First-principles data

| Crystal | Space group | System | Functional | Remark | Result | expt. |
|---|---|---|---|---|---|---|
| C₆H₁₄AuN₄O₁₂ | P1̄, No. 2 | - | rVV10 | - | volume per atom 9.3 Å^3/atom | - |
| Bi₂CN₂O₂ | P3̄m1, No. 164 | - | DFT-PBEsol | - | harmonic average of the effective mass of holes over crystal directions 0.976 m_e; median ħω of optical transitions 5.216 eV | - |
| Ni₂IrSi₆ | I4/mmm, No. 139 | - | WC | - | computed E_g 0.00 eV | - |
| Ga | R-3m | -1.5% biaxial strain in the (0001) plane | DFT-PBEsol | - | D(E) averaged from about 0.4 eV below to about 0.4 eV above E_F 0.264 states/eV per atom; mean biaxial stress (tension positive) -1.841 GPa | - |
| Sb | C2/m, No. 12 | - | HSE06+D3(BJ) | doubtful | ν_VRH 0.244 | Sb (R-3m): Poisson's ratio = 0.33 (293 K) |
| Mg2Cd3S2Te3 | R3m | - | MACE-MPA-0 (machine-learned potential) | - | isotropic shear modulus μ (Hill approximation) 13.21 GPa; Hill-averaged Young's modulus 35.60 GPa; elastic constant C11 61.27 GPa; elastic constant C12 29.09 GPa; elastic constant C13 25.76 GPa; elastic constant C33 66.07 GPa | - |
| Bi₃Ba₂Na₈Sb | Pm, No. 6 | - | DFT-PBEsol | - | volume per atom 31.8 Å^3/atom | - |
| Na2SnF6 | P-31m | - | DFT-PBEsol | - | isotropic shear modulus μ (Hill approximation) 22.84 GPa; Hill-averaged Young's modulus 58.41 GPa; elastic constant C11 66.50 GPa; elastic constant C12 26.33 GPa; elastic constant C13 35.80 GPa | - |
| Al₇P₂AsSb₄ | R3m, No. 160 | - | DFT-PBEsol | - | formation energy from the elements -0.22 eV per atom | - |
| ordered Sr₀.₅Ca₀.₅MgAg₂ | Pmm2, No. 25 | -1.2% biaxial strain in the (010) plane | DFT-r2SCAN | - | D(E) averaged from about 0.2 eV below to about 0.2 eV above E_F 0.447 states/eV per atom; energy relative to the unstrained structure 1.385 meV atom⁻¹; mean biaxial stress (tension positive) -0.750 GPa | - |
| InAgOS | P2₁/c, No. 14 | - | DFT-PBEsol | - | average In-site bond length (3 nearest neighbors) 2.206 Å | - |
| Ni₅PtFe₄Mn₂ | Pmm2, No. 25 | - | DFT-PBEsol | - | net spin moment 1.48 μB/atom | - |
| P₄Se₃ | R3̄m, No. 166 | - | rev-vdW-DF2 | doubtful: it relaxed to a cell whose proportions differ from the given one's by over 8% | formation energy from the elements 0.08 eV per atom | - |
| TaAu5 | Cmmm | - | DFT-HSE06 | - | Debye temperature from elastic constants 174.9 K | - |
| Sr2CuF8 | C2/m | - | SevenNet-0 (machine-learned potential) | - | bulk modulus B 51 GPa | - |
| C14H10N4O4 | P-1 | - | DFT-r2SCAN | - | effective mass of electrons 3.94 m_e | - |